At the PBEsol level, NiPd3Si3Ge (Pm) shows a formation energy of -0.56 eV per atom.
According to AM05, a slab cut parallel to the (11-20) plane of CuCo3 (about 7 Å thick ({110} on the underlying cubic axes), with Pd for the outermost Cu) has a magnetic moment of 1.28 μB per atom.
At the HLE16 level, a neutral vanadium vacancy defect (Va_V) in VGeO4 (I-4) (30-atom cell) shows a net spin moment of the cell of 0.002 μB and a largest spin moment on one atom of 0.001 μB.
According to HSE06, the (100) surface of Cd6SSe4Te (C2) (19.4 Å film) has an ionization energy of 6.17 eV.